PBEsol predicts that the band of the Si-O stretch of OH bonded to Hf and Si (one mode per cell) at the reacting site after the step Hf-O-H* + TiCl4 → Hf-O-TiCl3* + HCl (earlier: HfCl4 binds at O-H and loses Cl as HCl, then H2O replaces the grafted group's Cl with OH, releasing HCl (three times)) on α-cristobalite SiO2(101) with 4.9 single silanols per nm² (1.6 nm² cell) (remark: the product may have lower forms) has an average length of the stretching bonds of 1.695 Å.